First-principles data

[PET-OMAD-S (machine-learned potential)] Hf4MoGe3 (I4/mcm), (101) surface, 4.7 Å film: surface energy = 1.9 J/m2
[hybrid DFT (HSE06)] YBiSb4O8BrCl (I4mm, #107): theoretical band gap = 1.5 eV
[DFT (LDA)] In5Bi2Te (Fmm2, #42): density of states within about 0.4 eV of the Fermi level = 0.446 states/eV per atom
[DFT (r2SCAN)] kesterite-type CZTSe, Ir_Sn, 20% Ir doping: lattice constant a = 5.666 Å, lattice constant c = 11.34 Å, mean distance from the doped site to its 4 nearest neighbours = 2.393 Å, change in volume per atom = -1.556 %
[r2SCAN+SOC] HfSeHBr (R3m, #160), ultrathin sheet, layer number N = 1: hole mass (harmonic mean over directions) = 0.513 m_e
[rVV10] ordered Hf0.5Ti0.5Se1.5Te0.5 (P3m1, #156), Bi_Te, 1 of 4 replaced: substitution energy = 1.2 eV
[DFT (PBEsol)] MnFe2Co2 (Fmmm), (010) surface, 7.9 Å film (remark: doubtful): surface energy = 2.7 J/m2
[BEEF-vdW] TiWCo6Al4 (Pmmm): density of states within about 0.4 eV of the Fermi level = 0.570 states/eV per atom, spin polarisation near the Fermi level = 25.90 %, largest spin moment on one atom = 1.014 μB
[OFR2] Ru2PtCoAl4 (P4/mmm, #123): density of states within about 0.4 eV of the Fermi level = 0.430 states/eV per atom
[DFT (r2SCAN)] NaCa3Bi2H (Immm, #71), (100) slab, 4.6 Å slab: theoretical band gap = 1.2 eV
[SG4] PdTl2 (I4/mcm) (remark: doubtful: it includes the strain energy of another functional's geometry): formation energy = -0.2 eV/atom
[DFT (PBEsol)] IrCuB (Fdd2, #43), neutral V_Cu, 24 atoms per supercell, pure elements as reference: formation energy = 1.0 eV
[hybrid DFT (HSE06)] TbNi4Au (F-43m, #216), neutral Ni_Au, 24 atoms per supercell, pure elements as reference (remark: doubtful: it includes the strain energy of another functional's geometry): formation energy = -3.8 eV
[DSH] Sb2InSe4Cl (P-1, #2): theoretical band gap = 1.6 eV
[DFT (r2SCAN)] CaIr2O6 (P-31m), (11-20) surface, 10.5 Å film (remark: doubtful: the gap is so narrow that the bands may be crossed or inverted): theoretical band gap = 0.1 eV
[DFT (r2SCAN)] NiAuCu2Zn4 (R-3m, #166), neutral V_Zn (next to 3 Au, 4 Cu, 1 Ni and 6 Zn), supercell size: 32 atoms: largest shift of a host atom = 0.172 Å
[DFT (PBEsol)] In2AlPAs2 (Pm, #6): onset of strong absorption (10 per μm) = 1.926 eV, reflectance at 589 nm = 39.31 %, refractive index at 589 nm = 4.219, extinction coefficient at 589 nm = 0.754, refractive index at 193 nm = 1.026, extinction coefficient at 193 nm = 2.470
[DFT (r2SCAN)] Sc8AgGa2 (C2/m, #12), (110) slab, 8.9 Å slab: surface energy = 1.4 J/m2
[hybrid DFT (HSE06)] AgCr4AlS8 (F-43m, #216), neutral V_Cr, 28 atoms per supercell, pure elements as reference (remark: not the ground state; doubtful: it includes the strain energy of another functional's geometry): formation energy = 5.7 eV
[DFT (r2SCAN)] ZrSi (C2/c): lattice constant a = 3.769 Å, lattice constant b = 9.940 Å, lattice constant c = 3.762 Å, density = 5.622 g/cm³, mean distance to the nearest neighbour = 2.591 Å, mean distance from Si to its 9 nearest neighbours = 2.714 Å; vs measured: ZrSi (FeB type, Pnma): density = 5.65 g/cm³ (x-ray)
[r2SCAN+SOC] fluorite-type platinum dialuminide (Fm-3m, #225), (311) slab, 14.2 Å slab (remark: doubtful: it includes the strain energy of another functional's geometry): surface energy = 1.9 J/m2
[DFT (PBEsol)] ZrTiN (Pmmn, #59), C_N, 1 of 8 replaced: substitution energy = 2.0 eV
[SevenNet-l3i5 (machine-learned potential)] ordered AlP0.4As0.4Sb0.2 (R3m, #160) (remark: without LO-TO splitting): highest zone-center phonon frequency = 409 cm-1
[DFT (PBEsol)] CoPtSi (F-43m, #216), (110) slab, 5.8 Å slab: mean distance to the nearest neighbour = 2.333 Å, distance between the film's outermost nuclei = 3.882 Å, shortest distance between two atoms = 2.307 Å